Computed values

At the DFT-PBEsol level, Be<sub>4</sub>Zn<sub>4</sub>S<sub>5</sub>Se<sub>3</sub> (space group R3m, No. 160) shows a hole mass (harmonic mean over directions) of 0.478 m_e, a shear modulus (Hill average) of 41.75 GPa, a Young's modulus (Hill average) of 106.7 GPa, an elastic constant C11 of 135.2 GPa and an elastic constant C12 of 53.90 GPa.
According to DFT-r2SCAN, wurtzite MgO has a mean lattice thermal conductivity at 300 K of 112.6 W/(m K), a lattice thermal conductivity across the c axis at 300 K of 103.7 W/(m K), a lattice thermal conductivity along the c axis at 300 K of 130.4 W/(m K) and a mean lattice thermal conductivity at 300 K with a single isotope of each element of 125.2 W/(m K). As measured, MgO (Fm-3m) has a thermal conductivity of 37.7 W/(m K) (298 K) and a thermal conductivity of 36 W/(m K) (approximate value).